DFT results

According to HSE, a substitutional hafnium impurity at the titanium site in TiWRu3Co3 [P4mm] (1 in 4) has a N(E) within ~0.4 eV of E_F of 0.643 states/eV per atom.
At the HSE level, ZrPd4Al3 [R-3m] shows a N(E) within ~0.4 eV of E_F of 0.406 states/eV per atom.
According to r²SCAN, a neutral palladium-on-bismuth antisite defect in Pd9ZnBi2 [P4/mmm] (24-atom cell) has a N(E) within ~0.4 eV of E_F of 0.735 states/eV per atom.
According to TASK, O substituting for P (next to 3 Hf and 3 Ti) in Hf3TiBi2P2 [P3m1] (25% O) has a N(E) within ~0.4 eV of E_F of 0.422 states/eV per atom.
At the HISS level, a neutral vacant calcium site in CaCoGa4 [P21/m] (24-atom cell) shows a N(E) within ~0.4 eV of E_F of 0.410 states/eV per atom.
According to HSE, a substitutional nickel impurity at the manganese site in L12 MnPt3 [Pm-3m] (1 in 8) has a N(E) within ~0.4 eV of E_F of 0.532 states/eV per atom and a maximum atom-resolved spin moment of 4.308 Bohr magnetons.
According to DFT-LDA, a neutral zirconium-on-titanium antisite defect in ordered Zr0.5Ti0.5Te2 [P2/m] (24-atom cell) has a N(E) within ~0.4 eV of E_F of 0.422 states/eV per atom.
At the r²SCAN level, a neutral vacant tungsten site in WFeIr6 [P4/mmm] (32-atom cell) shows a N(E) within ~0.4 eV of E_F of 0.793 states/eV per atom, a total spin moment m_s of the cell of 0.000 Bohr magnetons and a maximum atom-resolved spin moment of 3.375 Bohr magnetons.